DFT results

Task: estimate the HSE06 on r2SCAN geometries result for an O atom (neighbours Ga at 1.84 Å (which has 4 O), In at 2.09 Å (5 O), In at 2.13 Å (4 O); 2.38 Å from the defect) at an O vacancy (charge +1; the missing O was bonded to 2 In, 1 Ga and 1 Zn; nearest metals In at 1.8 Å, In at 2.1 Å, Ga at 2.1 Å, Zn at 2.7 Å and In at 3.1 Å) in amorphous InGaZnO4 (remark: a learned potential made the glass).
Answer: net s spin on the atom (in its PAW sphere) 0.008 electrons and net p spin on the atom (in its PAW sphere) 0.076 electrons

Task: estimate the DFT-r2SCAN result for an iridium vacancy in IrAl₃ [P6₃/mmc, #194] (remark: the crystal distorts easily, so it may depend on the cell).
Answer: relaxation volume (144-site supercell) -7.6 Å³